{"formula": "the aqueous cleavage of the Al-O bond of Al(OH)2(H2O)-OSi(OH)3 (a cluster model of a silicate of Al) by HF", "case": "3 further explicit waters, etchant at 1 mol/L, a path on which the metal first binds the new group", "xc": "DLPNO-CCSD(T)/CBS//B3LYP-D4 plus ωB97M-V/SMD solvation", "remark": "this method missed its lab check; includes the metal's uptake of water; the metal may hold too few waters; forms with a further bridge, which can be much lower, were left out", "relative Gibbs energy of the post-reaction complex (25 °C, separated reactants as zero) [kJ/mol]": -31.4}
{"formula": "HfZrO4", "sg": "Pc, monoclinic", "case": "lanthanum-on-zirconium substitution next to an yttrium-on-zirconium substitution (La_Zr–Y_Zr), polar orthorhombic phase, Hf and Zr in alternate (001) planes, charge -1, spin 1/2, about C1 symmetry, nucleus: O with 1 O at 2.12 Å, 2 Hf at 2.18 to 2.26 Å, 1 Zr at 2.21 Å and 1 Y at 2.38 Å, 2.12 Å from the atom with the most spin", "xc": "r2SCAN on HSE06 geometries", "remark": "this charge is never the stable one", "CQ(¹⁷O) [MHz]": -5.90, "N↑ − N↓ in the atom's Voronoi cell [electrons]": 0.365}
{"formula": "cubic Y2O3", "case": "calcium-on-yttrium substitution next to a fluorine-on-oxygen substitution (Ca_Y–F_O), charge -1, spin 1/2, on the Y site with 6 O at a mean 2.28 Å, about C1 symmetry, nucleus: O with 4 Y at 2.21 to 2.30 Å, 4.55 Å from the atom with the most spin", "xc": "DFT-HSE06", "remark": "the sign means little, as η is near 1", "CQ(¹⁷O) [MHz]": -1.07, "electric field gradient asymmetry parameter": 0.97}
{"formula": "bond scission in SiH3CH3* to give CH3* and SiH3* on Si-terminated NiSi2(111) with a pre-existing Cl adlayer of 9.5 atoms per nm²", "case": "slab cell with a surface area of 1.15 nm²", "xc": "harmonic transition-state theory on r2SCAN+rVV10//rev-vdW-DF2", "remark": "the same calculation in rev-vdW-DF2 missed its lab check on clean surfaces' barriers; the surface itself rearranges; the barrier may be too high, as the path starts above the reactants' lowest state; the layer rearranges into a higher form than its reference, and a lower one may exist", "log10(kf/s⁻¹) at 200 °C": -24.6, "log10(kf/s⁻¹) at 300 °C": -18.4, "log10(kf/s⁻¹) at 400 °C": -14.1}
{"formula": "Cu at the Σ9 (114)[1-10] symmetric tilt grain boundary in fcc Ir", "case": "substituting for Ir, 3.19 solute atoms per nm²", "xc": "PBEsol + Landauer transport", "remark": "the same calculation in r2SCAN missed its lab check on pure metals' clean boundaries; a lower structure may exist; may not be converged", "added area-specific resistance vs. the undoped boundary [fΩ m²]": 0.045, "RA [fΩ m²]": 0.588, "mean probability of electron backscattering at the interface [%]": 54.8, "Landauer conductance per unit cross-sectional area [×10¹⁵ S/m²]": 0.9326}
{"formula": "fluorinated α-Al2O3 (0001) surface with an F coverage of 10.2 nm⁻²", "case": "reaction Al(acnac)2* + F* + Hacnac(g) → Al(acnac)3* + HF(g) (acnac = 4-iminopent-2-en-2-olate) at a top Al atom (originally bonded to 3 F and 3 O), 1.37 nm² supercell with the surface rebuilt", "xc": "rev-vdW-DF2//r2SCAN+rVV10", "remark": "not checked against measurements; a state may be metastable; crowded by its periodic images; the surface has many rebuilt forms, and lower ones may exist", "reaction energy of the ligand's uptake [eV]": 0.27}
{"formula": "an extra Li atom in amorphous Cu50Zr50", "case": "relaxed from the largest voids, mean over sites", "xc": "DFT-r2SCAN", "remark": "this method missed its lab check; a learned potential made the glass; single hops understate the barrier to diffusion", "minimum single-hop barrier [eV]": 0.70}
{"formula": "Si on Hf's site near the interface of monoclinic HfO2(001) on amorphous SiO2", "case": "0.4 Å into the monoclinic HfO2 from interface 2, at a site bonded to 7 O, Fermi level at the VBM of monoclinic HfO2, against Si and hcp Hf", "xc": "DFT-HSE06", "remark": "one site in one model; includes a wider rearrangement of the stack; a hybrid's energy for a metal is a doubtful reference; not checked against measurements", "formation energy of the +1 charge state [eV]": 1.82, "formation energy of the -1 charge state [eV]": 8.27}
{"formula": "clean Si0.75Ge0.25(001)-2×1", "case": "gain peak (mostly the Si-H stretch of SiH bonded to three Si) in the infrared difference spectrum (after less before, reacting groups only, field normal to the surface, 20 cm-1 line width) of the step PH3(g) → PH2* + H* (at the two atoms of one dimer (bare Si and bare Si)), 2.4 nm² cell", "xc": "r2SCAN+rVV10", "remark": "the product may have lower forms", "harmonic wavenumber [1/cm]": 2163}
{"formula": "transition state for diffusion of P into the Si-terminated C54-TiSi2(111) surface", "case": "axes a < b < c, 1.5 P atoms/nm², between its most stable site on the surface and that up to 2.15 Å deep", "xc": "rev-vdW-DF2", "remark": "the clean surface is partly reconstructed; the saddle leads to a state with a displaced host atom", "lower of the two P vibrational frequencies perpendicular to the path (host atoms fixed) [1/cm]": 336, "higher of the two P vibrational frequencies perpendicular to the path (host atoms fixed) [1/cm]": 389}
{"formula": "GeH(GeH3)(OH)-GeH3 germanium cluster model with its Ge-Ge bond oxidized by peroxyacetic acid and HF in aqueous solution", "case": "nonconcerted oxidation, 3 additional explicit H₂O, 1 M preformed etchant complex", "xc": "ωB97M-V/SMD//B3LYP-D4", "remark": "this method missed its lab check; the vibrations don't confirm a saddle", "activation free energy ΔG‡ from the isolated reactants to TS1 at 25 °C (H transfer with formation of the Ge-O bond) [kJ/mol]": 43.8}
{"formula": "bare β-Ga2O3(010)", "case": "ordered monolayer of the alcohol C12H26O (R-OH → RO* + H*, R = dodecyl, H* on a surface anion), 2.91 molecules per nm², 2 per cell", "xc": "optB88-vdW on rev-vdW-DF2 geometries", "remark": "not checked against measurements; the uncoated surface has a lower, rebuilt form", "average reaction energy per adsorbate (uncoated surface and gas as reference, negative = favourable) [eV]": -3.32}
{"formula": "the aqueous cleavage of the Si-N bond of SiH3-NHSiH3 (a cluster model of hydrogen-rich nitride or polysilazane) by F⁻", "case": "3 further explicit waters, etchant at 1 mol/L, associative path", "xc": "LC-ωPBE-D3(BJ)/SMD//B3LYP-D4", "remark": "this method missed its lab check; rough, as its top isn't a saddle; ωB97M-V's Si-N barriers are far below those from measured etch rates", "log10 of the reaction rate per bond in 1/s from the Eyring equation at 25 °C with 1 M etchant": -2.2}
{"formula": "Si3N4(10-10) (β phase, clean surface + 6.8 adsorbed HBr per nm²)", "case": "reaction HBr(g) → HBr(surface, split or whole), 1.32 nm² slab cell", "xc": "HSE06//r2SCAN+rVV10", "remark": "not checked against measurements; a rebuilt layer, which a real surface needn't reach", "average ΔE of reaction over the coverage range from zero to the present coverage [eV]": -2.41, "coverage-averaged reaction energy, 4.5 nm⁻² → this coverage [eV]": -0.30}
{"formula": "an O vacancy with added N near the interface of amorphous Al2O3 on β-Ga2O3(-201)", "case": "1.1 Å into the amorphous Al2O3 from interface 1", "xc": "DFT-HSE06", "remark": "one site in one model", "net spin moment, q = 0 [μB]": 1, "N–Al bond length, the shortest bond of the N atom, in charge state 0 [Å]": 1.874, "atomic charge of N in the intrinsic atomic orbital basis, charge state 0 [e]": -0.73, "Hirshfeld spin population of the most spin-polarized atom, N, charge state 0 [μB]": 0.76}
{"formula": "SiH3Cl(ads) → SiH3(ads) + Cl(ads) on MoSi2(112) (tetragonal, Si termination, I precoverage 5.6 nm⁻²)", "case": "slab cell with a surface area of 1.24 nm²", "xc": "harmonic transition-state theory on rev-vdW-DF2", "remark": "this method missed its lab check on clean surfaces' barriers; the barrier may be too high, as the path starts above the reactants' lowest state; the surface itself rearranges; the layer rearranges into a higher form than its reference, and a lower one may exist; the search may have missed a lower arrangement of the layer", "base-10 logarithm of the reaction probability per incident gas molecule at 300 °C, if not blocked by the layer": -14.8}
{"formula": "amorphous mixed oxide of indium, gallium and zinc in the atomic proportions 2:1:1", "case": "O atom (bonded to 3 In and 1 Zn; 3.18 Å from the defect) at an O vacancy with one H 2.1 Å away (charge -1; as H on metal; the missing O was bonded to 2 Ga and 1 Zn; the metals nearest to the vacant site are Ga at 1.6 Å, Zn at 1.9 Å, Ga at 1.9 Å, Ga at 2.7 Å and Zn at 3.4 Å)", "xc": "DFT-r2SCAN", "remark": "not checked against measurements; a learned potential made the glass; it may ionize in a larger cell; metals trap two of the electrons, and in HSE06 such forms are almost never as stable as charge +1; without the cell's charged background, about 0.2 eV higher per unit of positive charge; with the core hole its sign may differ", "O 1s XPS binding energy shift (initial-state approximation) referenced to the mean of all O sites in the defect-free film [eV]": 0.14, "defect-induced initial-state shift in the O 1s binding energy of the same atom [eV]": 0.12}
{"formula": "Mn-for-Al substitution at the Σ7 (321)[-111] STGB of CsCl-type NiAl", "case": "area per solute atom of 0.92 nm²", "xc": "RPBE", "remark": "not checked against measurements", "Rice-Wang change in work of separation per solute atom, solute at its most stable site on either fracture surface (negative if embrittling) [eV]": 0.19}
{"formula": "In-Ga-O in the amorphous phase (In:Ga at. ratio 1:1)", "case": "Ga atom (bonded to 4 O; 2.34 Å from the defect) at two interstitial H from a split H2 (charge 0; as one H on metal and a hydroxyl; the metals nearest to either H are In at 1.8 Å, Ga at 2.3 Å, In at 2.7 Å, In at 2.7 Å and In at 2.8 Å)", "xc": "HSE06 on r2SCAN geometries", "remark": "such values missed their lab check; a learned potential made the glass", "⁷¹Ga C_Q [MHz]": 21.5}
{"formula": "tetragonal (P42/nmc) Hf0.5Zr0.5O2 with Sc on 6.25% of the cation sites and P on 6.25% of the cation sites", "case": "stress-free, one quasi-random Hf14Zr14Sc2P2O64 cell", "xc": "DFT-PBEsol", "remark": "the same calculation in r2SCAN+rVV10 missed its lab check; the tetragonal cell is distorted, and is tetragonal only on average", "total energy relative to the ferroelectric orthorhombic phase (Pca21) [meV per formula unit]": -80.4}
{"formula": "α-quartz SiO2(0001) with 9.7 geminal silanols per nm², after replacing 6.3 OH per nm² by Cl", "case": "1.44 nm² cell", "xc": "r2SCAN+rVV10", "remark": "a rebuilt layer, which a real surface needn't reach", "broken back-bond count per simulation cell": 1}
{"formula": "Si substituting for Hf paired with an O vacancy at the 180° domain wall on (100) in polar orthorhombic (Pca2₁) Hf0.5Zr0.5O2", "case": "reversal of the tetragonal pattern without a polar-layer shift, cations ordered on alternate planes normal to c, one defect of charge 0 per 51 Å² of wall, at (0, 0, 0) and (0.25, -0.25, 0.25) of the nonpolar prototype cell, O site in 3-fold coordination", "xc": "HSE06 on r2SCAN+rVV10 geometries", "remark": "not checked against measurements; the defect partly reverses its neighbours; the wall slides freely from some places", "defect binding energy at the domain wall, where positive values favour binding [eV]": 0.243}
{"formula": "In-Ga-O in the amorphous phase (In:Ga at. ratio 1:2)", "case": "O atom (of a hydroxyl; neighbours Ga at 1.86 Å (which has 5 O), In at 2.28 Å (5 O); H at 0.973 Å; 0.97 Å from the defect) at interstitial H (charge +1; as a hydroxyl; nearest metals Ga at 2.5 Å, In at 2.9 Å, In at 2.9 Å, Ga at 3.0 Å and Ga at 3.2 Å)", "xc": "r2SCAN with a full core hole", "remark": "such values missed their lab check; a learned potential made the glass; the structure isn't a minimum in HSE06", "ΔE_onset (O K-edge XAS, relative to the same atom without the defect) [eV]": 1.69, "O K-edge XAS spectral centroid relative to that of the same atom in the absence of the defect [eV]": 1.03}
{"formula": "single Fe atom on free-standing monolayer 1H-MoSe2 with a V_MoSe6 vacancy complex (one Mo and its six Se neighbours missing)", "case": "at the saddle point for penetration through the sheet", "xc": "r2SCAN+rVV10", "sheet distortion energy (E_dist) [eV]": 1.27}
{"formula": "amorphous Co35Ti65", "case": "melt-quenched, begun with parallel moments", "xc": "DFT-PBEsol", "remark": "a learned potential made the glass", "mass density (ρm) [g/cm³]": 6.09}
{"formula": "bare Al(111)", "case": "ordered monolayer of the carboxylic acid C12H22O2 (R-COOH → RCOO* + ½ H2, R = undec-10-enyl), 4.84 molecules per nm², 1 per cell", "xc": "BEEF-vdW on rev-vdW-DF2 geometries", "remark": "not checked against measurements", "φ (uncoated substrate) [eV]": 4.32}
{"formula": "InP(110) slab, initially bare, with F surface coverage of 16.3 atoms per square nanometre", "case": "removal of one surface atom as InF(g), 1.47 nm² slab cell", "xc": "r2SCAN+rVV10", "remark": "not checked against measurements; a rebuilt layer, which a real surface needn't reach; an upper bound", "energy of removal at the most favourable site found, using surface ligands where any are needed [eV]": 4.35}
{"formula": "GaN", "case": "aluminum-on-gallium substitution (Al_Ga), defect charge 0, point group C3v", "xc": "RPBE at r2SCAN's lattice", "average Al–N bond length over 4 bonds to the defect Al [Å]": 1.891}
{"formula": "tetragonal Ru2Al3", "sg": "I4/mmm, tetragonal", "case": "vacancy-mediated hafnium diffusion, starting pair Hf_Ru–V_Ru, lowest pair with Hf at Al's site, elemental or spontaneous-vacancy rich limits, no competing compounds", "xc": "PBEsol on r2SCAN geometries", "remark": "the same calculation in r2SCAN missed its lab check; an upper bound; diffusion in real samples may be far faster", "Q with thermal equilibrium vacancies (Ru-rich limit) [eV]": 5.30, "Q with thermal equilibrium vacancies (Al-rich limit) [eV]": 3.63}
{"formula": "diffusion of the interstitial H along the (112)[1-10] symmetric tilt grain boundary in θ-CuAl2", "xc": "DFT-PBEsol", "remark": "not checked against measurements", "E_seg relative to the same defect in bulk CuAl2 (negative = bound) [eV]": -0.09}
{"formula": "4H-SiC", "sg": "P63mc, hexagonal", "case": "interstitial molybdenum atom (Mo_i), 4H polytype, charge +2, spin 1, about Cs symmetry, nucleus: Si with 4 C at 1.88 to 1.89 Å, 3.66 Å from the atom with the most spin, mean of 2 alike", "xc": "DFT-HSE06", "remark": "the ground state is unsure; the isotropic part lacks core polarization", "²⁹Si principal hyperfine coupling constant (smallest in magnitude) [MHz]": -3.95, "²⁹Si hyperfine parameter A2 (principal values ordered by magnitude) [MHz]": -4.14, "largest-magnitude principal component of A(²⁹Si) [MHz]": -6.31}
{"formula": "dissociation of adsorbed O2 into 2 O adatoms on Rh(211) with CH2CHCH2 preadsorbed at 2.8 nm⁻²", "case": "slab cell with a surface area of 1.07 nm²", "xc": "rev-vdW-DF2", "remark": "this method missed its lab check on clean surfaces' barriers", "intrinsic activation energy of the surface step, from the adsorbed reactant [eV]": 0.27, "change in apparent activation energy relative to the clean surface, both measured from the gas phase [eV]": 0.32}